## clean NiAl(110) slab, surface Al atom (bonded to 6 Ni and 2 Al, and to O of the adsorbate; 0.4 Å above the adsorbate-free surface's top heavy atom) beside intact adsorbed SiMe3(OMe), adsorption density 1.08 nm⁻²
r2SCAN+rVV10 results
shortest bond length Al-Ni: 2.50 Å
longest bond length Al-Ni: 2.82 Å
shortest bond length Al-Al: 2.87 Å
longest bond length Al-Al: 2.90 Å
bond length Al-O (to the adsorbate): 2.08 Å